DFT results

α-cristobalite SiO₂(101) with a single-silanol density of 4.9 nm⁻², band of the O-H stretch of OH bonded to Si (one mode per cell) at the reacting site after the step Hf-O-H* + ZnEt2 → Hf-O-ZnEt* + C2H6 (earlier: HfCl4 binds at O-H and loses Cl as HCl, then H2O replaces the grafted group's Cl with OH, releasing HCl (three times)), supercell cross-section 1.6 nm² / rev-vdW-DF2 (remark: the product may have lower forms) / average bond length for the stretching mode 0.975 angstrom